[r2SCAN on HSE06 geometries] diamond cubic Si (space group Fd-3m), Al on Si's site next to Ga on Si's site, charge -1, spin 1/2, about C3v symmetry, nucleus: Si with 4 Si at 2.35 to 2.36 Å, 5.83 Å from the atom with the most spin, mean of 3 alike: spin density integrated over the atom's Voronoi cell = 0.014 electrons
[DD-PBE0 on HSE06 geometries] 4H-SiC, fluorine–oxygen complex (Fᵢ–Oᵢ), 4H polytype, charge 0, spin 1/2, about Cs symmetry, nucleus: Si with 4 C at 1.88 to 1.91 Å, 4.6 Å from the atom with the most spin (remark: this charge is never the stable one): spin density integrated over the atom's Voronoi cell = 0.025 electrons